Computed values

Compound & Space group & Method & Magnetic moment [μB/atom] \\
\hline
HfTa2VS8 & P2/m & LDA & 0.12 \\